Crystal  Space group  System  Functional  Remark  Computed band gap [eV]  experiment
In<sub>2</sub>Ga<sub>5</sub>PSb<sub>6</sub>  R3m  at 1.5 gigapascals  HSE06  -  0.0  -
ScBN2  P3m1  -  HSEsol  -  3.1  -
Fe2Sn  P-3m1  -  revTPSS  -  0.0  -
Al<sub>2</sub>SSe<sub>2</sub>  P-3m1  -  HSE06+D3(BJ)  -  1.3  -
Y<sub>4</sub>AsN<sub>2</sub>Se  P2/m  -  r2SCAN+SOC  -  0.0  -
zinc-blende ZnO  -  applied [110]–[001] shear of +1.12%  HSE06  -  2.4  unstrained ZnO (zinc blende, F-43m): band gap = 3.27 eV
tetragonal SrZrO3  I4/mcm  at 12 GPa  HSE06  -  5.5  -
BaPd2S4  P21/m  -0.8% biaxial strain in the (001) plane  evGW0@PBEsol  -  1.6  -
Ba<sub>2</sub>CdH<sub>6</sub>  I4/mmm  -  TPSSh  -  2.1  -
C<sub>18</sub>H<sub>14</sub>O<sub>2</sub>Se<sub>2</sub>  P-1  biaxial ε<sub>∥</sub> = +0.75%, (010) plane  DD-r2SCANH  doubtful: the k-mesh, or the interpolation on it, may be too coarse  1.3  -
VPtGa  Cmcm  -4.5% uniaxial strain along [010]  r2SCAN  -  0.0  -
Hf3Nb3Pt2  Pmm2  on the lattice of Ta3Nb3Pt2  PBEsol  -  0.0  -
Si<sub>3</sub>Ge<sub>7</sub>  I-4m2  +2.4% uniaxial deformation along [100], cell otherwise fixed  MGGAC  -  0.8  -
FeIr<sub>4</sub>Zn<sub>2</sub>Sn  P4/mmm  -  v2-sregTM  -  0.0  -
ilmenite NiTiO<sub>3</sub>  -  -  HSE06  -  4.0  -
Ge<sub>4</sub>SeS<sub>3</sub>  P1  -  HSE06  -  0.9  -